r2SCAN gives a Ga atom (bonded to 4 O; 3.65 Å from the defect) at an O vacancy (charge 0; the missing O was bonded to 1 Ga and 2 Zn; nearest metals Ga at 1.5 Å, Zn at 1.7 Å, Zn at 2.8 Å, In at 3.1 Å and Ga at 3.6 Å) in amorphous InGaZnO4 of low density (4.75 g/cm³) (remark: not checked against measurements; a learned potential made the glass; with the core hole its sign may differ) an initial-state Ga 1s core-level shift (CLS) from the mean Ga binding energy in the defect-free film of 0.42 eV and an initial-state contribution to the Ga 1s binding energy shift, referenced to the same atom with no defect present of -0.25 eV.